DFT results

[optB88-vdW//r2SCAN+rVV10] amorphous MoO₃ with an OH density of 4.1 nm⁻², as a model of native Mo oxide, reaction MoCl5 → MoCl4* + Cl* at a full inhibitor layer of bis(dimethylamino)dimethylsilane (bound by SiMe2(NMe2)2 + H* → SiC4H12N* + C2H7N; 2.0 per nm²), 1.46 nm² cell (remark: not checked against measurements; a structure isn't fully relaxed; an unconfirmed saddle; one patch of a glass that a learned potential made): activation barrier from the adsorbed state = -0.03 eV
[r2SCAN+rVV10] bare molybdenum(110), reaction InCp → C5H4In* + H* (by C-H scission; InCp = (cyclopentadienyl)indium) at a full inhibitor layer of butanethiol (bound by BuSH → C4H9S* + ½ H2; 5.9 per nm²), 1.54 nm² cell (remark: the inhibitors move aside, over an unknown barrier): partial charge of the reacting Mo atom at the transition state from Bader analysis = 0.25 e, partial charge of the reacting C atom at the transition state from Bader analysis = -0.46 e, partial charge of the reacting H atom at the transition state from Bader analysis = -0.14 e
[r2SCAN+rVV10] amorphous HfO₂ with 6.7 OH/nm² after O-H* + Ru(dmpd)2 → O-Ru(dmpd)* + Hdmpd, H2 adsorbed, 1.19 nm² cell (remark: not checked against measurements; one patch of a glass that a learned potential made; the precursor's own reaction is doubtful): molecular adsorption energy (negative if bound) = -0.40 eV
[transition-state theory on rev-vdW-DF2//r2SCAN+rVV10] bare Cu(111), reaction C2H5S2* → C2H4S + SH* at a full inhibitor layer of 1,2-ethanedithiol (bound by ethanedithiol → C2H5S2* + ½ H2; 6.1 per nm²), 1.48 nm² cell (remark: r2SCAN+rVV10 missed its lab check on layers' densities and losses; its electronic state is in doubt; with estimated vibrations): log10 of the net rate per site in s⁻¹ at 150 °C, ignoring competing reactions = -7.8, log10 of the net rate per site in s⁻¹ at 250 °C, ignoring competing reactions = -3.8, log10 of the net rate per site in s⁻¹ at 350 °C, ignoring competing reactions = -1.1, log10 of the net rate per site in s⁻¹ at 450 °C, ignoring competing reactions = 0.9
[transition-state theory on optB88-vdW//r2SCAN+rVV10] bare W(110), bis(diethylamino)silane adsorbed on a full inhibitor layer of butanethiol (bound by BuSH → C4H9S* + ½ H2; 6.1 per nm²), less one molecule per cell,, 1.48 nm² cell (remark: not checked against measurements; the reference layer relaxed to a lower form; with estimated vibrations): base-10 logarithm of the rate constant for desorption of the intact molecule in s⁻¹ at 150 °C = 10.0, base-10 logarithm of the rate constant for desorption of the intact molecule in s⁻¹ at 250 °C = 11.7, base-10 logarithm of the rate constant for desorption of the intact molecule in s⁻¹ at 350 °C = 12.9
[transition-state theory on optB88-vdW//r2SCAN+rVV10] bare ruthenium(0001), reaction Ru(EtCp)2 → C14H17Ru* + H* (by C-H scission; Ru(EtCp)2 = bis(ethylcyclopentadienyl)ruthenium) at a full inhibitor layer of 1-octanethiol (bound by OctSH → C8H17S* + ½ H2; 5.7 per nm²), 1.57 nm² cell, gas at 10 Pa (remark: not checked against measurements; from a constrained structure, not a true saddle; the final products' energy is unknown; the inhibitors move aside, over an unknown barrier; with estimated vibrations): log10 of the net rate per site in s⁻¹ at 150 °C, ignoring competing reactions = -98.3, log10 of the net rate per site in s⁻¹ at 250 °C, ignoring competing reactions = -79.8, log10 of the net rate per site in s⁻¹ at 350 °C, ignoring competing reactions = -67.2
[transition-state theory on rev-vdW-DF2//r2SCAN+rVV10] a-SiO₂ with a surface OH coverage of 4.1 per nm², MoO2Cl2 adsorbed on a full inhibitor layer of benzoic acid (bound by PhCOOH + OH* → C7H5O2* + H2O; 3.4 per nm²), less one molecule per cell,, 1.45 nm² cell, gas at 10 Pa (remark: not checked against measurements; one patch of a glass that a learned potential made; the slab has a lower form; with estimated vibrations): log10 of the equilibrium fractional coverage by the intact molecule at 400 °C, ignoring reactions = -8.4
[optB88-vdW//r2SCAN+rVV10] clean TiN(100), Mo(CO)6 adsorbed on a full inhibitor layer of N,N-dimethylaniline (bound by PhNMe2 → C8H10N* + ½ H2; 2.2 per nm²), less one molecule per cell,, 1.78 nm² cell (remark: not checked against measurements; its electronic state is in doubt): molecular adsorption energy (negative if bound) = -1.54 eV